* H$_{3}$PO$_{4}$-assisted hydrolysis of the Si–O bond at SiF$_{2}$-O in ring SiF$_{2}$O(SiH$_{2}$O), a cluster model of strained SiO$_{2}$, in aqueous solution, 1 M etchant, 3 more waters treated explicitly, associative channel: r2SCAN-D4/SMD//B3LYP-D4 (remark: this method missed its lab check) Gibbs energy of the reactant complex relative to the separated reactants (25 °C) 25.0 kJ/mol, Gibbs energy of the intermediate relative to the separated reactants (adduct, 25 °C) -40.5 kJ/mol, Gibbs energy of the product complex relative to the separated reactants (25 °C) -115.7 kJ/mol